Simulation summary

low-density a-InGaZnO₄ (ρ = 4.75 g/cm³), H atom (of a hydroxyl; nearest O at 0.966 and 2.37 Å; its O has Ga at 1.81 Å (which has 4 O), Zn at 1.98 Å (4 O)) at interstitial H (charge +1; as a hydroxyl; nearest metals Ga at 2.4 Å, Zn at 2.6 Å, Ga at 3.2 Å, In at 3.2 Å and Ga at 3.4 Å); r2SCAN (remark: such values missed their lab check, which had only other elements; a learned potential made the glass; includes a lasting rearrangement of the glass); ²H quadrupole coupling constant C_Q 0.295 MHz; EFG asymmetry parameter η 0.08